{"compound": "germanium diselenide", "space_group": "#43", "method": "B1WC", "calculated widest DOS gap near the Fermi level E_F [eV]": 2.580, "calculated gap between the highest occupied and lowest unoccupied levels [eV]": 2.580, "observed": "GeSe2 (amorphous): optical gap = 2.2 eV (optical absorption)"}
{"compound": "D019 Ti3Sn", "space_group": "#194", "system": "Nb_Sn center, 1 out of 6", "method": "SevenNet-l3i5 (machine-learned potential)", "substitution energy E_sub [eV]": 1.59}
{"compound": "Br6 Cu1 Mn1", "space_group": "#12", "system": "Bi_Cu center, 1 out of 4", "method": "r2SCAN+rVV10", "remark": "doubtful", "substitution energy E_sub [eV]": -1.65}
{"compound": "La6 Ru2 Zn1", "space_group": "#12", "system": "(0 1 0) face, t_film = 10.5 Å", "method": "BEEF-vdW", "remark": "doubtful: it includes the strain energy of another functional's geometry", "surface energy per unit area [J m-2]": 0.80}
{"compound": "Ir5 Rh4", "space_group": "#139", "system": "(0 0 1) face, t_film = 5.7 Å", "method": "OFR2", "calculated energy gap [eV]": 0.00}
{"compound": "cobalt distannide", "space_group": "#140", "system": "Pd_Co center, 1 out of 8", "method": "r2SCAN+rVV10", "substitution energy E_sub [eV]": -0.96}
{"compound": "Ta2NbWC4", "space_group": "P4mm", "system": "(110) surface, 6.6 Å film", "method": "GGA-PBEsol", "electron work function [eV]": 3.79}
{"compound": "wurtzite boron phosphide", "system": "(10-10) face, t_film = 13.8 Å", "method": "PET-MAD-S 1.6 (machine-learned potential)", "surface energy per unit area [J m-2]": 1.70}
{"compound": "B4 Co4 Fe3 Ni1", "space_group": "#8", "method": "HSE", "mean density of states in a window of roughly ±0.4 eV centred on E_F [states/eV per atom]": 0.220, "spin polarisation near the Fermi level [%]": 4.58, "maximum site-projected spin moment [μB]": 3.194}
{"compound": "Au1 Ba1 Gd1 Se3", "space_group": "#63", "system": "neutral Va_Au center, 36-site supercell, all Δμ = 0 relative to the elemental phases", "method": "r²SCAN", "ΔE_f [eV]": 0.53}
{"compound": "MnAl6", "space_group": "Cmcm", "method": "v2-sregTM", "mean density of states in a window of roughly ±0.4 eV centred on E_F [states/eV per atom]": 0.336}
{"compound": "Cu1 F4 Na2", "space_group": "#14", "system": "(0 1 0) face, t_film = 4.6 Å", "method": "CHGNet 0.3.0 (machine-learned potential)", "surface energy per unit area [J m-2]": 0.26}